We ran r²SCAN+rVV10 on WS4 (Cm) and found that its E$_{form}$ is -0.50 eV per atom.
We ran GGA-PBE on monoclinic Cr$_{5}$Te$_{8}$ (C2/m) and found that its E$_{form}$ is -0.20 eV per atom.
We ran r²SCAN on GeLiMnPt (F$\bar{4}$3m) and found that its E$_{form}$ is -0.58 eV per atom.
When HgAu2Se2 (Cmce) is calculated with r²SCAN+rVV10, the E$_{form}$ is -0.10 eV per atom.
We ran r²SCAN+rVV10 on FO$_{4}$Sb$_{3}$ (P2/c) and found that its E$_{form}$ is -1.62 eV per atom.
When Co$_{13}$InLa$_{6}$ (I4/mcm) is calculated with r²SCAN, the E$_{form}$ is -0.09 eV per atom.
We ran r²SCAN on B$_{2}$O$_{4}$Sr (P2$_{1}$/c) and found that its E$_{form}$ is -2.92 eV per atom.
We ran r²SCAN+rVV10 on BiCs$_{2}$F$_{6}$Li (Fm$\bar{3}$m) (spin polarization neglected) and found that its E$_{form}$ is -2.91 eV per atom.